Relaxed structures from a DFT study of interstitial O near the interface of orthorhombic HfO2(100) on amorphous SiO2

They can include metastable forms and reference structures, such as a clean host or a free molecule. Learned potentials proposed many of the starting structures, and made any amorphous part.

A periodic cell (Hf50O175Si37, charge -1, net moment 1 μB), relaxed in HSE06:
262
Lattice="11.2608 0 0 0.0512 11.2991 0 0 0 25.829" pbc="T T T"
O 9.656 7.993 0.025
O 11.181 10.232 0.043
O 6.729 1.085 0.13
O 2.887 6.02 0.196
O 4.946 7.644 0.232
O 9.289 1.913 0.272
O 0.344 6.78 0.346
O 7.246 8.855 0.263
O 4.897 4.172 0.406
O 2.463 10.933 0.391
Hf 2.409 1.851 0.95
Hf 9.083 4.13 0.948
Hf 1.098 4.97 0.965
Hf 3.56 9.313 1.113
Hf 11.263 8.591 1.208
Hf 5.893 2.809 1.341
Hf 4.637 5.877 1.316
Hf 6.82 10.7 1.257
Hf 10.432 0.625 1.433
Hf 8.206 7.4 1.416
O 8.768 10.722 1.744
O 4.237 1.626 1.777
O 10.871 3.709 1.838
O 6.57 6.215 1.885
O 1.863 8.449 1.907
O 0.955 1.108 2.44
O 7.676 3.341 2.405
O 2.021 3.413 2.417
O 5.328 10.069 2.398
O 8.867 5.608 2.573
O 9.898 7.921 2.568
O 6.475 1.032 2.706
O 3.218 5.586 2.674
O 4.159 7.897 2.655
O 11 10.211 2.676
O 0.73 6.131 2.949
O 5.3 4.037 3.004
O 7.491 8.663 2.986
O 3.033 10.699 3.01
O 9.774 1.641 3.098
Hf 4.611 0.53 3.601
Hf 0.27 2.855 3.608
Hf 7.046 5.118 3.647
Hf 2.425 7.313 3.627
Hf 9.252 9.674 3.724
Hf 7.93 1.825 4.013
Hf 3.43 4.077 4.018
Hf 10.276 6.294 4.025
Hf 5.647 8.573 3.971
Hf 1.276 10.849 3.979
O 3.5 1.987 4.442
O 10.308 4.239 4.509
O 5.816 6.518 4.478
O 1.26 8.769 4.508
O 8.082 11.077 4.522
O 0.521 1.299 4.995
O 7.281 3.574 5.037
O 5.057 10.334 5.009
O 2.748 5.823 5.119
O 9.539 8.095 5.058
O 1.677 3.556 5.191
O 8.448 5.824 5.203
O 3.939 8.067 5.245
O 6.164 1.311 5.283
O 10.691 10.353 5.252
O 9.136 2.042 5.74
O 4.667 4.272 5.703
O 0.184 6.535 5.721
O 6.935 8.81 5.676
O 2.474 11.066 5.698
Hf 2.298 1.813 6.259
Hf 9.075 4.09 6.287
Hf 4.561 6.342 6.278
Hf 0.076 8.619 6.276
Hf 6.832 10.87 6.271
Hf 10.321 0.644 6.605
Hf 5.84 2.884 6.645
Hf 8.097 7.421 6.608
Hf 3.637 9.66 6.612
Hf 1.365 5.132 6.653
O 10.905 3.98 7.144
O 6.407 6.231 7.106
O 1.914 8.545 7.134
O 4.122 1.749 7.157
O 8.647 10.795 7.157
O 0.829 1.156 7.545
O 9.878 7.945 7.645
O 5.399 10.213 7.626
O 7.616 3.439 7.685
O 3.149 5.663 7.679
O 8.75 5.684 7.824
O 4.258 7.959 7.839
O 10.996 10.199 7.821
O 6.5 1.17 7.91
O 2.002 3.393 7.873
O 0.771 6.247 8.336
O 7.513 8.545 8.329
O 3.068 10.805 8.348
O 9.749 1.744 8.399
O 5.251 3.963 8.388
Hf 4.729 0.661 8.927
Hf 0.204 2.888 8.915
Hf 6.925 5.206 8.897
Hf 2.494 7.421 8.883
Hf 9.206 9.73 8.893
Hf 10.183 6.407 9.197
Hf 1.229 10.804 9.164
Hf 7.908 1.905 9.312
Hf 3.42 4.054 9.324
Hf 5.682 8.672 9.275
O 1.185 8.739 9.649
O 5.675 6.584 9.668
O 10.264 4.335 9.799
O 8.164 11.196 9.9
O 0.735 1.273 10.029
O 3.573 1.999 9.953
O 2.73 5.84 10.236
O 9.564 8.162 10.237
O 5.134 10.441 10.209
O 7.287 3.694 10.362
O 8.386 5.958 10.391
O 10.662 10.411 10.398
O 1.62 3.564 10.526
O 3.868 8.195 10.512
O 6.154 1.46 10.556
O 6.937 8.886 10.948
O 4.649 4.33 11.01
O 11.286 6.544 11.005
O 9.123 2.171 11.076
O 2.263 10.824 11.074
Hf 4.43 6.416 11.427
Hf 0.126 8.657 11.437
Hf 2.199 1.601 11.496
Hf 9.002 4.25 11.473
Hf 6.689 10.907 11.604
Hf 9.903 0.414 11.839
Hf 8.202 7.541 11.845
Hf 1.224 5.202 11.857
Hf 5.858 3.035 12.049
O 6.357 6.354 12.141
O 1.823 8.267 12.291
Hf 3.324 9.547 12.323
O 10.839 3.956 12.422
O 0.443 1.35 12.525
O 8.396 10.839 12.54
O 3.005 5.782 12.804
O 3.483 0.848 12.907
O 9.894 8.113 12.889
O 6.1 1.24 13.049
O 8.755 5.762 12.968
O 10.963 10.257 12.994
O 1.846 3.219 13.126
O 5.223 10.309 13.071
O 7.368 3.82 13.168
O 4.598 7.718 13.157
O 9.599 2.058 13.417
Si 11.262 2.679 13.352
O 4.454 3.305 13.483
Si 6.075 7.202 13.558
O 7.287 8.214 13.558
Si 4.83 0.478 13.737
O 0.794 5.839 13.752
Si 10.335 9.188 14.04
Si 7.766 5.127 14.11
O 2.741 9.804 14.227
Si 3.054 3.41 14.266
Si 2.276 6.054 14.298
O 6.439 5.978 14.601
O 0.127 2.671 14.943
O 0.342 8.64 14.862
O 2.853 4.778 15.106
O 9.209 9.536 15.148
O 2.571 7.349 15.197
Si 1.919 8.836 15.197
O 4.822 0.673 15.361
O 2.854 2.265 15.405
O 8.652 4.956 15.454
O 0.433 0.24 16.04
Si 11.161 1.745 16.223
Si 4.112 1.819 16.295
O 9.523 7.29 16.45
O 9.566 1.622 16.521
O 5.036 3.156 16.485
Si 9.226 8.876 16.635
Si 9.389 5.704 16.694
O 1.839 9.421 16.73
O 10.766 4.914 17.023
O 7.479 3.042 17.234
Si 0.62 10.38 17.175
O 0.602 2.559 17.435
O 7.798 9.091 17.426
O 10.461 9.597 17.421
Si 6.031 3.564 17.685
O 3.695 1.382 17.814
Si 8.687 2.139 17.764
Si 11.034 3.756 18.136
O 6.095 5.133 18.114
O 8.623 5.534 18.095
O 0.965 11.188 18.54
O 8.057 0.891 18.565
O 9.669 3.048 18.687
Si 7.073 8.876 18.882
O 5.566 2.737 18.993
Si 7.328 5.777 18.982
O 5.457 9.024 19.158
Si 4.254 1.845 19.277
O 7.299 7.345 19.295
O 0.599 4.321 19.373
O 1.237 6.884 19.698
Si 8.417 0.085 19.911
O 7.774 9.93 19.892
Si 0.325 10.901 19.988
O 10.042 11.254 20.026
O 4.705 0.543 20.097
O 0.49 9.327 20.183
O 3.298 2.665 20.321
O 7.459 5.041 20.407
Si 1.136 5.42 20.381
O 3.062 8.707 20.358
Si 1.541 8.204 20.586
Si 4.666 8.77 20.572
O 2.618 5.083 20.886
O 0.966 0.462 21.145
O 7.956 0.946 21.176
O 5.069 4.359 21.173
O 5.159 7.43 21.336
Si 3.561 3.892 21.38
Si 4.677 0.183 21.676
Si 6.564 4.619 21.677
O 0.191 5.5 21.696
O 5.029 9.909 21.665
O 1.148 7.889 22.126
O 3.259 0.468 22.329
O 7.193 3.267 22.267
Si 7.234 1.671 22.389
O 5.754 1.045 22.512
Si 1.69 0.676 22.552
O 6.48 5.775 22.809
Si 0.479 6.597 22.855
Si 5.446 7.023 22.88
O 3.365 3.654 22.977
O 1.382 2.146 23.149
O 4.077 6.686 23.648
O 8.094 1.401 23.739
O 10.374 6.785 23.684
O 6.157 8.222 23.73
O 1.261 10.886 23.66
O 1.621 6.18 23.898
Si 2.515 2.857 24.111
Si 2.83 6.954 24.678
O 3.32 1.75 24.94
Si 7.922 1.926 25.235
O 2.658 8.48 25.164
Si 5.868 8.68 25.236
Si 1.163 11.074 25.244
Si 10.156 6.449 25.271
O 1.886 3.587 25.473
O 10.645 4.803 25.509
O 7.435 3.424 25.594
O 5.201 10.104 25.621
O 0.599 1.24 25.752
O 8.61 5.905 25.809

A periodic cell (Hf50O175Si37, charge -2), relaxed in HSE06:
262
Lattice="11.2608 0 0 0.0512 11.2991 0 0 0 25.829" pbc="T T T"
O 9.651 7.985 0.028
O 11.177 10.219 0.04
O 6.72 1.078 0.124
O 2.887 6.017 0.18
O 4.944 7.637 0.236
O 9.282 1.901 0.262
O 0.348 6.78 0.338
O 7.242 8.855 0.271
O 4.894 4.173 0.394
O 2.454 10.93 0.393
Hf 9.076 4.126 0.949
Hf 2.395 1.844 0.959
Hf 1.099 4.972 0.983
Hf 3.554 9.319 1.136
Hf 11.254 8.583 1.217
Hf 5.878 2.806 1.336
Hf 4.626 5.869 1.323
Hf 6.811 10.7 1.268
Hf 10.42 0.616 1.436
Hf 8.197 7.392 1.42
O 8.759 10.716 1.739
O 4.225 1.623 1.778
O 10.864 3.702 1.833
O 6.562 6.206 1.879
O 1.855 8.441 1.904
O 0.942 1.096 2.439
O 7.66 3.335 2.396
O 2.004 3.4 2.415
O 5.319 10.058 2.405
O 8.856 5.6 2.568
O 9.886 7.913 2.572
O 6.46 1.027 2.695
O 3.18 5.572 2.653
O 4.147 7.882 2.66
O 10.986 10.203 2.675
O 0.709 6.126 2.941
O 5.279 4.044 2.988
O 7.48 8.649 2.988
O 3.022 10.687 3.004
O 9.758 1.636 3.087
Hf 4.604 0.524 3.614
Hf 0.251 2.846 3.612
Hf 7.034 5.111 3.65
Hf 2.413 7.304 3.637
Hf 9.24 9.662 3.736
Hf 7.914 1.815 4.014
Hf 3.411 4.068 4.017
Hf 10.26 6.286 4.034
Hf 5.637 8.562 3.986
Hf 1.264 10.837 3.985
O 3.479 1.98 4.433
O 10.288 4.229 4.501
O 5.797 6.503 4.471
O 1.247 8.759 4.504
O 8.059 11.067 4.51
O 0.502 1.288 4.992
O 7.258 3.563 5.028
O 5.037 10.321 5.01
O 2.732 5.811 5.108
O 9.522 8.085 5.064
O 1.656 3.549 5.18
O 8.432 5.813 5.2
O 3.924 8.053 5.25
O 10.68 10.338 5.246
O 6.137 1.3 5.258
O 9.118 2.028 5.723
O 4.646 4.259 5.693
O 0.17 6.525 5.716
O 6.919 8.793 5.676
O 2.456 11.053 5.695
Hf 2.272 1.808 6.265
Hf 9.055 4.077 6.292
Hf 4.54 6.328 6.289
Hf 0.059 8.611 6.293
Hf 6.807 10.862 6.28
Hf 10.303 0.63 6.611
Hf 5.814 2.867 6.645
Hf 8.085 7.411 6.626
Hf 3.605 9.644 6.63
Hf 1.345 5.12 6.659
O 4.095 1.731 7.142
O 10.884 3.97 7.134
O 6.389 6.218 7.101
O 1.895 8.51 7.132
O 8.637 10.76 7.131
O 0.813 1.148 7.551
O 5.374 10.187 7.619
O 7.593 3.422 7.676
O 3.126 5.648 7.669
O 9.87 7.931 7.654
O 8.737 5.668 7.822
O 4.228 7.935 7.849
O 10.995 10.193 7.823
O 6.459 1.149 7.868
O 1.982 3.381 7.853
O 0.751 6.229 8.338
O 7.495 8.514 8.332
O 9.72 1.717 8.354
O 5.228 3.948 8.379
O 3.033 10.783 8.351
Hf 4.692 0.651 8.932
Hf 0.186 2.863 8.917
Hf 6.911 5.187 8.899
Hf 2.47 7.391 8.906
Hf 9.2 9.726 8.904
Hf 10.174 6.384 9.225
Hf 1.202 10.812 9.218
Hf 7.885 1.87 9.295
Hf 3.398 4.029 9.333
Hf 5.663 8.639 9.271
O 5.647 6.548 9.664
O 1.175 8.731 9.666
O 10.237 4.313 9.792
O 8.046 11.141 9.811
O 3.514 1.989 9.916
O 0.706 1.277 10.057
O 2.731 5.808 10.232
O 9.543 8.147 10.245
O 5.091 10.406 10.19
O 7.253 3.679 10.358
O 8.366 5.939 10.388
O 10.625 10.417 10.401
O 6.102 1.438 10.525
O 1.546 3.572 10.476
O 3.84 8.161 10.534
O 9.088 2.123 10.962
O 4.618 4.277 11.037
O 11.274 6.502 11.026
O 6.867 8.823 10.951
O 2.264 10.838 11.119
Hf 4.42 6.377 11.438
Hf 0.088 8.657 11.439
Hf 8.986 4.207 11.454
Hf 2.165 1.681 11.551
Hf 6.647 10.872 11.56
Hf 1.192 5.117 11.934
Hf 8.188 7.532 11.854
Hf 9.839 0.446 11.958
Hf 5.896 3.017 12.065
O 6.35 6.304 12.148
O 1.768 8.286 12.326
Hf 3.293 9.513 12.301
O 8.368 10.661 12.431
O 10.757 3.872 12.519
O 0.452 1.429 12.588
O 2.939 5.888 12.785
O 3.564 1.01 12.889
O 2.189 3.348 12.937
O 8.767 5.766 12.947
O 9.89 8.1 12.905
O 6.17 1.2 13.031
O 5.17 10.32 13.044
O 10.963 10.25 12.991
O 7.463 3.785 13.152
O 4.607 7.679 13.184
O 9.492 1.732 13.522
Si 10.871 2.524 13.451
O 4.708 3.413 13.614
Si 6.077 7.147 13.569
O 7.279 8.174 13.572
Si 4.856 0.502 13.715
O 0.776 5.793 13.82
Si 10.322 9.194 14.036
Si 7.814 5.107 14.099
Si 3.211 3.491 14.206
O 2.728 9.837 14.217
Si 2.266 6.089 14.311
O 6.477 5.928 14.609
O 0.211 2.777 14.91
O 0.319 8.68 14.895
O 2.961 4.847 15.072
O 9.181 9.549 15.13
O 2.535 7.39 15.214
Si 1.903 8.884 15.197
O 4.85 0.69 15.345
O 2.932 2.348 15.349
O 8.715 4.968 15.446
O 0.469 0.316 16.015
Si 11.233 1.838 16.185
Si 4.15 1.858 16.263
O 9.644 1.727 16.52
O 5.109 3.161 16.504
O 9.534 7.325 16.469
Si 9.223 8.912 16.62
Si 9.419 5.733 16.693
O 1.826 9.485 16.732
O 10.807 4.976 17.054
Si 0.604 10.455 17.151
O 7.54 3.073 17.305
O 0.686 2.632 17.407
O 7.793 9.117 17.416
O 10.44 9.674 17.396
Si 6.074 3.564 17.719
O 3.701 1.428 17.785
Si 8.776 2.183 17.784
Si 11.108 3.8 18.136
O 8.635 5.551 18.086
O 6.11 5.134 18.155
O 0.904 11.275 18.523
O 8.184 0.896 18.556
O 9.759 3.082 18.718
Si 7.085 8.896 18.873
O 5.595 2.718 19.013
Si 7.353 5.796 18.989
O 5.47 9.034 19.158
Si 4.251 1.859 19.26
O 7.322 7.367 19.292
O 0.689 4.345 19.372
O 1.314 6.902 19.703
Si 8.45 0.095 19.922
O 7.779 9.955 19.881
Si 0.344 10.921 19.986
O 4.651 0.535 20.077
O 0.552 9.344 20.107
O 10.058 11.218 20.154
O 3.319 2.692 20.321
O 7.495 5.077 20.424
Si 1.193 5.444 20.392
O 3.099 8.743 20.409
Si 1.575 8.231 20.587
Si 4.706 8.795 20.587
O 2.662 5.109 20.935
O 1.023 0.461 21.134
O 7.939 0.982 21.15
O 5.109 4.358 21.192
O 5.194 7.45 21.344
Si 3.596 3.899 21.399
Si 4.685 0.204 21.662
Si 6.601 4.644 21.689
O 0.212 5.533 21.679
O 5.1 9.942 21.663
O 1.115 7.937 22.113
O 7.249 3.301 22.281
O 3.28 0.443 22.361
Si 7.24 1.702 22.377
O 5.741 1.118 22.468
Si 1.711 0.673 22.56
O 6.502 5.796 22.824
Si 0.478 6.629 22.847
Si 5.462 7.038 22.89
O 3.395 3.645 22.992
O 1.404 2.147 23.146
O 4.088 6.695 23.643
O 8.079 1.39 23.731
O 10.373 6.785 23.682
O 6.16 8.239 23.741
O 1.254 10.889 23.659
O 1.632 6.215 23.873
Si 2.529 2.857 24.123
Si 2.839 6.965 24.677
O 3.323 1.745 24.952
Si 7.913 1.918 25.232
O 2.669 8.49 25.163
Si 1.156 11.067 25.247
Si 10.156 6.444 25.272
Si 5.861 8.681 25.252
O 1.886 3.586 25.477
O 10.645 4.802 25.511
O 7.431 3.418 25.584
O 5.193 10.104 25.634
O 0.589 1.234 25.749
O 8.607 5.899 25.803

A periodic cell (Hf50O175Si37, charge +2, net moment 2 μB), relaxed in HSE06:
262
Lattice="11.2608 0 0 0.0512 11.2991 0 0 0 25.829" pbc="T T T"
O 2.817 6.008 0.045
O 9.634 7.988 -0.002
O 11.15 10.227 0.037
O 6.715 1.102 0.143
O 4.69 7.797 0.208
O 9.267 1.928 0.3
O 0.33 6.764 0.285
O 7.129 8.827 0.284
O 2.438 10.86 0.347
O 4.852 4.215 0.448
Hf 9.055 4.131 0.945
Hf 1.049 4.947 0.943
Hf 2.403 1.851 0.952
Hf 4.569 5.98 1.223
Hf 11.259 8.567 1.177
Hf 5.866 2.832 1.342
Hf 6.826 10.729 1.256
Hf 10.427 0.617 1.424
Hf 8.176 7.4 1.385
Hf 3.631 9.522 1.361
O 8.764 10.705 1.732
O 4.227 1.604 1.802
O 1.929 8.437 1.762
O 10.848 3.723 1.859
O 6.494 6.238 1.853
O 7.664 3.349 2.414
O 2.002 3.414 2.431
O 0.952 1.098 2.462
O 9.884 7.919 2.539
O 5.36 10.11 2.47
O 3.21 5.598 2.599
O 8.818 5.623 2.566
O 6.487 1.05 2.709
O 4.166 7.929 2.713
O 11.005 10.196 2.665
O 0.713 6.168 2.915
O 7.49 8.643 3.002
O 3.043 10.703 3.032
O 9.775 1.627 3.109
O 5.295 3.966 3.065
Hf 0.258 2.854 3.609
Hf 7.011 5.11 3.625
Hf 2.405 7.305 3.599
Hf 4.661 0.588 3.657
Hf 9.242 9.669 3.699
Hf 7.939 1.833 4.006
Hf 3.419 4.079 3.982
Hf 10.249 6.299 3.997
Hf 5.667 8.565 4.01
Hf 1.241 10.866 3.993
O 3.467 1.99 4.46
O 10.3 4.241 4.514
O 5.816 6.514 4.495
O 1.26 8.771 4.465
O 8.067 11.073 4.523
O 0.502 1.309 5.04
O 7.279 3.578 5.049
O 9.536 8.092 5.038
O 5.044 10.341 5.035
O 2.744 5.824 5.074
O 1.664 3.56 5.2
O 8.438 5.822 5.193
O 10.689 10.356 5.244
O 6.133 1.318 5.266
O 3.943 8.061 5.271
O 4.641 4.265 5.71
O 0.175 6.53 5.7
O 6.935 8.815 5.703
O 2.447 11.064 5.713
O 9.122 2.03 5.759
Hf 0.069 8.607 6.249
Hf 2.28 1.819 6.26
Hf 9.067 4.087 6.271
Hf 4.558 6.326 6.266
Hf 6.826 10.877 6.265
Hf 10.319 0.638 6.615
Hf 5.838 2.899 6.631
Hf 1.35 5.13 6.629
Hf 8.091 7.4 6.583
Hf 3.626 9.648 6.597
O 4.113 1.747 7.15
O 6.401 6.212 7.111
O 1.904 8.523 7.115
O 10.893 3.965 7.167
O 8.639 10.797 7.168
O 0.833 1.15 7.626
O 9.863 7.943 7.624
O 5.39 10.21 7.638
O 7.612 3.433 7.7
O 3.132 5.654 7.663
O 8.749 5.669 7.81
O 4.253 7.951 7.847
O 10.993 10.187 7.808
O 6.5 1.165 7.894
O 1.98 3.394 7.889
O 0.76 6.246 8.329
O 7.5 8.52 8.332
O 9.738 1.73 8.428
O 5.242 3.95 8.397
O 3.051 10.783 8.355
Hf 4.704 0.66 8.866
Hf 0.187 2.89 8.919
Hf 6.933 5.189 8.886
Hf 2.486 7.411 8.855
Hf 9.171 9.706 8.866
Hf 1.211 10.798 9.144
Hf 10.169 6.39 9.163
Hf 7.896 1.9 9.312
Hf 3.412 4.045 9.301
Hf 5.676 8.649 9.252
O 1.209 8.76 9.64
O 5.688 6.577 9.666
O 10.276 4.319 9.815
O 3.483 1.957 9.889
O 8.123 11.182 9.939
O 0.539 1.227 10.183
O 2.726 5.824 10.226
O 9.554 8.131 10.207
O 5.092 10.436 10.21
O 10.638 10.352 10.344
O 7.297 3.674 10.386
O 8.384 5.931 10.374
O 6.084 1.465 10.518
O 3.872 8.165 10.502
O 1.613 3.536 10.582
O 6.97 8.951 10.944
O 4.632 4.283 11.015
O 11.263 6.538 10.992
O 9.117 2.15 11.133
O 2.265 10.857 11.109
Hf 4.453 6.384 11.408
Hf 0.102 8.626 11.401
Hf 2.248 1.593 11.482
Hf 9.021 4.247 11.486
Hf 6.569 10.942 11.492
Hf 10.25 0.554 11.649
Hf 1.253 5.265 11.835
Hf 8.2 7.521 11.812
Hf 5.899 3.062 12.074
O 6.368 6.348 12.129
O 1.796 8.212 12.259
Hf 3.325 9.45 12.278
O 10.851 3.946 12.489
O 8.486 11.112 12.589
O 0.471 1.499 12.678
O 3.028 5.813 12.798
O 3.565 1.107 12.889
O 8.776 5.787 12.948
O 9.863 8.168 12.852
O 10.943 10.291 12.903
O 6.154 1.234 13.023
O 5.153 10.377 13.001
O 4.617 7.74 13.116
O 1.968 3.351 13.243
O 7.474 3.799 13.173
O 8.844 0.71 13.448
Si 0.375 2.917 13.447
Si 6.092 7.219 13.543
O 7.282 8.258 13.503
O 4.615 3.459 13.575
Si 4.839 0.535 13.726
O 0.833 5.827 13.759
Si 10.351 9.23 14.005
Si 7.809 5.144 14.114
O 2.725 9.87 14.132
Si 2.312 6.12 14.298
Si 3.236 3.54 14.373
O 6.475 5.999 14.576
O 0.366 8.681 14.785
O 11.044 2.677 14.87
O 2.602 7.443 15.139
O 9.219 9.593 15.096
O 2.952 4.909 15.161
Si 1.93 8.917 15.151
O 4.815 0.699 15.341
O 2.901 2.351 15.419
O 8.686 4.971 15.444
O 0.399 0.268 15.987
Si 11.047 1.737 16.19
Si 4.136 1.836 16.326
O 9.501 7.337 16.376
O 5.069 3.167 16.48
O 9.492 1.559 16.576
Si 9.214 8.921 16.597
Si 9.403 5.757 16.681
O 1.852 9.5 16.668
O 10.794 4.988 16.983
Si 0.612 10.421 17.147
O 0.583 2.595 17.294
O 7.494 3.099 17.264
O 7.793 9.147 17.384
O 10.469 9.614 17.369
Si 6.039 3.614 17.696
O 3.707 1.403 17.828
Si 8.677 2.183 17.822
Si 11.075 3.796 18.058
O 6.098 5.189 18.079
O 8.639 5.586 18.075
O 0.963 11.183 18.526
O 8.021 0.985 18.663
O 9.724 3.104 18.655
Si 7.07 8.92 18.85
O 5.551 2.802 19.002
Si 7.332 5.825 18.954
O 5.455 9.071 19.129
O 0.744 4.321 19.233
Si 4.259 1.885 19.298
O 7.302 7.39 19.256
O 1.306 6.904 19.65
Si 8.425 0.099 19.943
O 7.778 9.951 19.87
Si 0.334 10.898 19.985
O 10.053 11.25 19.99
O 4.719 0.584 20.108
O 0.515 9.332 20.25
O 3.299 2.696 20.341
Si 1.141 5.428 20.294
O 7.447 5.068 20.369
O 3.08 8.739 20.396
Si 1.572 8.193 20.597
Si 4.689 8.812 20.553
O 2.552 5.082 20.977
O 0.974 0.488 21.125
O 5.05 4.428 21.199
O 7.997 0.9 21.254
O 5.195 7.463 21.299
Si 3.554 3.916 21.408
O 0.032 5.511 21.485
Si 6.572 4.645 21.65
Si 4.69 0.207 21.682
O 5.067 9.938 21.657
O 1.19 7.767 22.131
O 7.198 3.284 22.224
O 3.263 0.453 22.345
Si 7.237 1.691 22.394
Si 1.692 0.672 22.536
O 5.75 1.08 22.528
Si 0.391 6.469 22.733
O 6.531 5.814 22.787
Si 5.454 7.019 22.825
O 3.402 3.626 23.009
O 1.388 2.131 23.169
O 4.057 6.553 23.511
O 10.351 6.725 23.643
O 1.244 10.879 23.645
O 1.529 5.807 23.686
O 8.089 1.447 23.757
O 6.014 8.235 23.761
Si 2.524 2.835 24.117
Si 2.719 6.634 24.39
O 2.291 8.22 24.726
O 3.324 1.738 24.974
Si 7.904 1.947 25.247
Si 10.127 6.436 25.235
Si 5.74 8.74 25.25
Si 1.129 11.067 25.224
O 1.881 3.559 25.497
O 10.611 4.782 25.509
O 7.399 3.44 25.62
O 5.152 10.19 25.696
O 0.594 1.229 25.772
O 8.585 5.902 25.797
